Computed values

Cs₂LiIrBr₆ in P3̄m1, (112̄0) surface plane, slab thickness = 11.2 Å by TASK -> ionization energy 5.4 eV
GdScO₃ in P2₁/m, (001) surface plane, slab thickness = 12.0 Å by DFT-r2SCAN -> highest spin moment of any atom 6.923 Bohr magnetons
Cd₂Zn₃S₃Se₂ in Imm2, (100) surface plane, slab thickness = 6.0 Å by HSEsol+SOC -> calculated lowest direct bandgap 2.611 eV
MgHg₂Te₃ in Cc, (010) surface plane, slab thickness = 6.9 Å by DFT-PBEsol -> specific surface energy 0.3 J/m2
Sr4Pd2LiCuAs4 in Imm2 by BEEF-vdW -> DOS near EF (about ±0.4 eV) 0.392 states/eV per atom
W₂MoAl in P4₂/mmc, substitutional zinc on the aluminum site (Zn_Al), 1/8 substitution by PET-OMAD-S (machine-learned potential) -> ΔE_sub 1.0 eV
Ni₃Fe in P6₃/mmc, (0001) surface plane, slab thickness = 4.0 Å by DFT-HSE06 -> calculated energy gap 0.0 eV
Zn2Cd2STe3 in Cmm2 by PBE0 -> calculated energy gap 2.1 eV
Cu₂SiSe₃ in Imm2, neutral selenium-on-copper antisite defect (Se_Cu), 30-atom cell, μi = μi(pure element) by DFT-r2SCAN -> ΔEf 2.1 eV
Ca₆RhPt in Amm2, neutral calcium monovacancy (V_Ca) (site 1 of 4), 24-atom supercell by HISS -> DOS near EF (about ±0.4 eV) 0.490 states/eV per atom
SrAuO₂ in R3̄m by WC -> atomic volume 19 Å³/atom
Ir₃Rh in Pm3̄m, (111) surface plane, slab thickness = 4.4 Å by r²SCAN+SOC (remark: doubtful: it includes the strain energy of another functional's geometry) -> specific surface energy 2.4 J/m2